Simulation summary

HZO (Pc), pair made of a missing O atom and H at an interstitial site, chemically ordered alloy, most stable configuration at every charge state by HSE06 hybrid DFT (remark: the supercell may bias an open shell's anisotropy; a charge isn't stable at this strain; not checked against measurements) => change in defect formation energy at +2% biaxial strain in the (001) plane for charge state -2, with the Fermi level at the VBM 140 meV
polar orthorhombic hafnia (Pca2₁), W atom occupying a Hf lattice site, ground-state structure at each charge state q by HSE06 hybrid DFT (remark: the supercell may bias an open shell's anisotropy; it may have changed its form; not checked against measurements) => change in defect formation energy at +2% biaxial strain in the (001) plane for charge state +1, with the Fermi level at the VBM 68 meV
4H-silicon carbide, pair made of a B atom occupying a C lattice site and a B atom occupying a C lattice site, ground-state structure at each charge state q by HSE06 hybrid DFT (remark: it may have changed its form; not checked against measurements) => change in defect formation energy at +2% biaxial strain in the (001) plane for charge state +1, with the Fermi level at the VBM -195 meV
α-quartz silicon dioxide (P3₂21), Cd atom occupying a Si lattice site, ground-state structure at each charge state q by HSE06 hybrid DFT (remark: the supercell may bias an open shell's anisotropy; it may have changed its form; not checked against measurements) => change in defect formation energy at +2% biaxial strain in the (001) plane for charge state -1, with the Fermi level at the VBM -306 meV
CuAu-type InGaAs₂, arsenic–indium divacancy, chemically ordered alloy, most stable configuration at every charge state by HSE06 hybrid DFT (remark: it may have changed its form; not checked against measurements) => change in defect formation energy at +2% biaxial strain in the (001) plane for charge state +1, with the Fermi level at the VBM 13 meV
aluminum nitride, Y atom occupying an Al lattice site, ground-state structure at each charge state q by HSE06 hybrid DFT (remark: a charge isn't stable at this strain; not checked against measurements) => change in defect formation energy at +2% biaxial strain in the (001) plane for charge state +1, with the Fermi level at the VBM -402 meV
Si2N2O (Cmc21), vacancy of O, in its lowest form at each charge by HSE06 hybrid DFT (remark: the supercell may bias an open shell's anisotropy; it may have changed its form; not checked against measurements) => change in defect formation energy at +2% biaxial strain in the (001) plane for charge state -1, with the Fermi level at the VBM 122 meV